bare ruthenium (0001) substrate, band of the C-C stretch of CH bonded to two C, Pt and Ru (mixed with the bend of CH bonded to two C, Pt and Ru; C-C stretch of C bonded to three C and Pt; the higher in wavenumber of 2 such; one mode per cell) at the reacting site after the step Pt(MeCp)Me3 → C9H15Pt* + H* (Pt(MeCp)Me3 dissociates at a C-H bond of the ring's methyl), computational cell 1.0 nm² in area | r2SCAN+rVV10 (remark: the product may have lower forms) | average bond length for the stretching mode 1.473 Å | longitudinal Cartesian force constant between the bonded atoms 20.5 eV/Å² | fraction of the band's vibrational character from the assigned motion 38 %